Simulation summary

At the a calculation of effective masses (r²SCAN on HSE06's structure, without spin-orbit coupling) level, ilmenite-type magnesium metagermanate (R-3, No. 148) shows an effective hole mass m_h* along the direction of smallest mass of 2.95 m0, a m_h* along the heaviest direction of 4.94 m0, a splitting between the top two valence bands at the VBM of 0.13 eV, a smallest splitting between the lowest and next conduction bands near the conduction band minimum of 2.94 eV and a minimum VB1–VB2 splitting over states near the VBM of 0.01 eV. According to r²SCAN+rVV10, RbAg3TeSe (C2/m) has a volume per atom of 26 Å³ per atom.